Computed values

According to r²SCAN, W replacing Ga, plus added H, near the interface of an amorphous SiO2 layer on amorphous InGaZnO4 (0.3 Å into the a-InGaZnO4 from interface 1) (remark: one site in one model; the passivant doesn't stay bonded at the defect; its depth differs with its charge; not checked against measurements) has a binding energy (positive if bound) relative to interstitial H 6.0 Å into the amorphous InGaZnO4 (Fermi level at the CBM of amorphous InGaZnO4) of 0.18 eV.